formula; case; theory; remark; Ead (negative values indicate attraction to the surface) [eV]
EtOH adsorbed on amorphous HfO2 with 6.7 F per nm²; 0.84 intact molecules per nm²; RPA+rSE@PBEsol//r2SCAN+rVV10; "not checked against measurements; one small patch, and a learned potential made the glass; the surface is metastable, as it has a lower form; a bond of the surface opens"; -1.54